Computed values

According to r2SCAN, Ti3Ni4Al2 (space group P-3m1, #164) has a CIE 1976 lightness of 76, an a* (CIELAB colour) of -1, a CIE b* of -3 and a chroma in the CIE L*a*b* colour space of 3.
According to r²SCAN+U+rVV10, HgMoCl5 (space group P-1, #2) has an electron effective mass at 3° from the a axis of 4.2 m_e and an electron effective mass along a direction 20° from [01−1] of 31 m_e.
At the r2SCAN level, Ti2IrZn5 (space group Pbam, #55) shows a CIE 1976 lightness of 78, an a* (CIELAB colour) of 1, a CIE b* of 6 and a chroma in the CIE L*a*b* colour space of 6.
According to r2SCAN, CuTa2Te4 (space group Pm, #6) has a ħω_p of 2.25 eV, a root-mean-square Fermi velocity of 3.41 ×10⁵ m/s, an electrical resistivity times electron MFP of 35.9 ×10⁻¹⁶ Ω m², a minimum plasma frequency of 1.53 eV, a ħω_p (max) of 3.15 eV and a ρλ product along the best axis of 19.9 ×10⁻¹⁶ Ω m².
According to r2SCAN, Mg6ZnAl (space group P-6m2, #187) has a Zn 3d electron count per atom (filled states) of 10, a barycentre of the filled part of the Zn 3d band referenced to the Fermi energy of -7.47 eV, an Al 3p electron count per atom (filled states) of 3.7 and a barycentre of the filled part of the Al 3p band referenced to the Fermi energy of -2.77 eV.
According to r2SCAN, La4IrSn2 (space group C2/m) has a bulk modulus K of 55 GPa.
According to r2SCAN, ScZr2TiO (space group P4/mmm, #123) has a volume dependence of the magnetic moment, ∂ln m/∂ln V of 2.67 and a bulk modulus (K) of 122 GPa.
According to r²SCAN+rVV10, La4GeAs2S (space group P2/m, #10) has a reflectivity (450 nm) of 32 %, a reflectivity (550 nm) of 29 %, a reflectivity (633 nm) of 32 % and a reflectivity (650 nm) of 32 %.
At the r²SCAN+rVV10 level, C18H12F4I2N2 (space group P-1) shows a principal EFG component V_zz at the N site of -7.96 ×10²¹ V/m², a N quadrupolar asymmetry parameter η_Q of 0.24, a modulus of the nitrogen nuclear quadrupole coupling e²Qq/h of 3.93 MHz, a highest N NQR frequency of 3.18 MHz, a principal EFG component V_zz at the I site of 134 ×10²¹ V/m² and an I quadrupolar asymmetry parameter η_Q of 0.07.
According to r2SCAN, Ti3Pd5 (space group P4/mmm, #123) has a titanium 3d density of states at the Fermi energy per eV per titanium atom of 0.89 and a palladium 4d density of states at the Fermi energy per eV per palladium atom of 0.16.
At the r²SCAN+rVV10 level, Tl2PdI4 (space group P4/mmm, #123) shows a m_e* of 0.53 m_e.
According to r²SCAN+rVV10, C16H24MgN2O8 (space group P-1, #2) has a splitting of the top two valence bands of 0.00 eV.
At the r2SCAN level, NaAg2F4 (space group I4_1/amd, #141) shows an Ag 4d electron count per atom (filled states) of 9.6, a barycentre of the filled part of the Ag 4d band referenced to the Fermi energy of -2.23 eV, a F 2p electron count per atom (filled states) of 5.7 and a barycentre of the filled part of the F 2p band referenced to the Fermi energy of -3.68 eV.
At the r²SCAN+U+rVV10 shifted to the HSE06 gap level, Mn(NH3)2Cl2 (space group C2/m, #12) shows an E_onset (direct absorption, α = 1/μm) of 5.29 eV, a calculated absorption onset relative to the band gap of 0.53 eV, an E_onset (direct absorption, α = 10/μm) of 6.32 eV, a direct contribution to the absorption coefficient at 589 nm of 0.00 per μm and an ideal solar conversion efficiency of a 0.5 micron thick PV cell without phonon-assisted absorption of 0.0 %.
According to r2SCAN, CaMg6Ag4 (space group P-6m2, #187) has a heat of formation of -0.2 eV/atom.
At the r2SCAN level, LaCu2Au (space group Cmcm, #63) shows a reflectivity (450 nm) of 50 %, a reflectivity (550 nm) of 52 %, a reflectivity (633 nm) of 58 % and a reflectivity (650 nm) of 59 %.